Calculated properties

At the r²SCAN+rVV10 level, K4Ce3AgS8 [R-3m] shows a density of states at the Fermi level of 0.91 per eV per atom.
According to r²SCAN, YScGaGe [Amm2, No. 38] has a density of states at the Fermi level of 0.40 per eV per atom.